Calculated properties

r2SCAN+rVV10 gives the reaction HfCl4 → HfCl3* + Cl* at a full inhibitor layer of pyrrole (bound by pyrrole → C4H4N* + ½ H2; 4.7 per nm²) on clean tungsten (110) surface (1.48 nm² cell) a Bader charge on the reacting W atom in the transition state of 0.22 e, a Bader charge on the reacting Hf atom in the transition state of 2.35 e and a Bader charge on the reacting Cl atom in the transition state of -0.66 e.